Simulation summary

compound, symmetry, system, functional, remark, result
ZnGaAlO4, Imma, -, DFT (r2SCAN), -, Zn-projected mean phonon frequency 199 1/cm; Ga-projected mean phonon frequency 248 1/cm; Al-projected mean phonon frequency 418 1/cm; O-projected mean phonon frequency 503 1/cm
Ba2MnZn2As2O2, I4/mmm, -, DFT (r2SCAN), -, calculated electronic band gap 0.00 eV
YAlSe3, Cmc2_1, for T = 600 K, r2SCAN+rVV10, -, median phonon MFP for thermal transport 24 nm; median group speed of heat-conducting phonon modes 2.0 km/s; median lifetime of the phonons responsible for heat conduction 11 ps
Zr2TiNi4Sb4, I-42m, for T = 300 K, DFT (r2SCAN), -, median phonon MFP for thermal transport 64 nm; median group speed of heat-conducting phonon modes 2.8 km/s; median lifetime of the phonons responsible for heat conduction 20 ps
AgAuAl2Te4, I-4, -, r2SCAN+rVV10, -, rms displacement of Ag along c at 298 K 0.175 Å; rms thermal displacement of Ag atoms normal to the c axis at 298 K 0.175 Å; rms displacement of Au along c at 298 K 0.202 Å; rms thermal displacement of Au atoms normal to the c axis at 298 K 0.207 Å; rms displacement of Al along c at 298 K 0.118 Å; rms thermal displacement of Al atoms normal to the c axis at 298 K 0.120 Å
Mg3MoO6, R-3, -, DFT (r2SCAN), -, volume 10.8 Å³/atom
Ba4CaMn2MoO12, R3m, for T = 300 K, r2SCAN+U, -, frequency ω at which the normalized cumulative κ_L of 100 nm grains reaches 50% 64 1/cm; frequency ω at which the normalized cumulative κ_L of 100 nm grains reaches 90% 306 1/cm
RbLi2(BH4)3, P6_222, -, DFT (r2SCAN), -, formation energy per atom -0.40 eV per atom
SrSnP, P4/nmm, -, PBEsol + spin-orbit coupling, -, electron-phonon resistivity at 300 K 36.0 micro-ohm cm
CsK2Fe3(P2O7)2Cl, P-1, -, r2SCAN+U and HSE06, -, highest polar LO phonon frequency 1249 1/cm
InAlSb2, I-42d, conduction electrons, r2SCAN + spin-orbit coupling, "The undoped crystal's own electrons and holes change the coefficient by 10 μV/K or more up to 10¹⁸ per cm³ at 900 K, and the second set's often at heavier doping and lower temperature too. Those values hang on the gap, and on giving electrons and holes the same relaxation time. r2SCAN usually makes a gap too narrow. HSE06 gives these bands a gap of 1.15 eV", Seebeck coefficient at 600 K and a carrier concentration of 1e+18 cm⁻³ -508 μV K⁻¹; Seebeck coefficient at 600 K and a carrier concentration of 1e+19 cm⁻³ -324 μV K⁻¹; Seebeck coefficient at 600 K and a carrier concentration of 1e+20 cm⁻³ -168 μV K⁻¹; Seebeck coefficient at 600 K and a carrier concentration of 1e+21 cm⁻³ -75 μV K⁻¹
Cd4TeSe3, P-43m, -, hybrid DFT (HSE06), -, ion-clamped dielectric constant 6.39; refractive index n 2.53; double refraction 0.000; reflectance in the transparent region below the gap 0.187; electronic polarizability α_e 36.6 Å³ per formula unit
albite (NaAlSi3O8), -, p-type carriers, HSE06 + spin-orbit coupling, "The holes are so heavy that they may hop rather than move in bands, which the calculation assumes", Seebeck coefficient at room temperature and a carrier concentration of 1e+18 cm⁻³ 731 μV K⁻¹; Seebeck coefficient at room temperature and a carrier concentration of 1e+19 cm⁻³ 533 μV K⁻¹; Seebeck coefficient at room temperature and a carrier concentration of 1e+20 cm⁻³ 335 μV K⁻¹; Seebeck coefficient at room temperature and a carrier concentration of 1e+21 cm⁻³ 144 μV K⁻¹
Ca2ZrTiGe2O10, P-1, for T = 600 K, DFT (r2SCAN), -, frequency ω at which the normalized cumulative κ_L of 100 nm grains reaches 50% 101 1/cm; frequency ω at which the normalized cumulative κ_L of 100 nm grains reaches 90% 539 1/cm
tungsten dichloride dioxide, Pmc2_1, conduction electrons, HSE06 + spin-orbit coupling, -, Seebeck coefficient at room temperature and a carrier concentration of 1e+18 cm⁻³ -527 μV K⁻¹; Seebeck coefficient at room temperature and a carrier concentration of 1e+19 cm⁻³ -329 μV K⁻¹; Seebeck coefficient at room temperature and a carrier concentration of 1e+20 cm⁻³ -136 μV K⁻¹; Seebeck coefficient at room temperature and a carrier concentration of 1e+21 cm⁻³ -18 μV K⁻¹
K3NaBe2F8, P-3m1, -, DFT (r2SCAN), has imaginary modes, min. phonon freq. (imag. as negative) -38 1/cm; ω_max 982 1/cm; frequency of the uppermost LO branch as q → 0 982 1/cm
orthorhombic GdMn2O5, -, for T = 600 K, r2SCAN+U, -, upper cut-off frequency enclosing 50% of the integrated spectral thermal conductivity κ(ω) 65 1/cm; upper cut-off frequency enclosing 90% of the integrated spectral thermal conductivity κ(ω) 197 1/cm
titanium ditelluride, R-3m, -, DFT (r2SCAN), -, plasma frequency ω_p 2.4 eV; root mean square electron velocity on the Fermi surface 0.39 ×10⁶ m/s; total DOS at the Fermi level (both spins) 0.45 per eV per atom; dimensionless electron–phonon coupling (EPC) strength λ 0.34; transport electron-phonon coupling constant 0.54; energy below which phonons contribute 50% of the transport coupling constant λ_tr 14 meV
Ba3La4O9, R3, -, DFT (r2SCAN), -, Ba-projected mean phonon frequency 90 1/cm; La-projected mean phonon frequency 138 1/cm; O-projected mean phonon frequency 287 1/cm
BaCaZnAs2, Cmc2_1, -, r2SCAN+rVV10 and r2SCAN, signs depend on the cell's orientation, piezo coefficient d15 5.1 pC/N; piezo coefficient d24 14.3 pC/N; piezo coefficient d31 2.6 pC/N; piezo coefficient d32 13.5 pC/N; piezo coefficient d33 -22.5 pC/N
Cs2LiY(BH4)6, Fm-3, -, DFT (r2SCAN), without LO-TO splitting, maximum zone-center phonon frequency (no LO-TO splitting) 2505 1/cm
TiNb5Ir2, P-4m2, -, PBEsol + spin-orbit coupling, -, plasma frequency ω_p 4.0 eV; root mean square electron velocity on the Fermi surface 0.42 ×10⁶ m/s; total DOS at the Fermi level (both spins) 0.57 per eV per atom; dimensionless electron–phonon coupling (EPC) strength λ 0.35; transport electron-phonon coupling constant 0.36; energy below which phonons contribute 50% of the transport coupling constant λ_tr 20 meV
Na5GeP3, P2_1/c, for T = 300 K, DFT (r2SCAN), -, upper cut-off frequency enclosing 50% of the integrated spectral thermal conductivity κ(ω) 41 1/cm; upper cut-off frequency enclosing 90% of the integrated spectral thermal conductivity κ(ω) 176 1/cm
Ba6Ru3O14, P3, -, DFT (r2SCAN), -, Ba-projected mean phonon frequency 97 1/cm; Ru-projected mean phonon frequency 219 1/cm; O-projected mean phonon frequency 351 1/cm